With RPBE, we obtain for a (101)-oriented Ruddlesden-Popper Sr3Fe2O6 surface an adsorption energy of H by RPBE of -0.69 eV.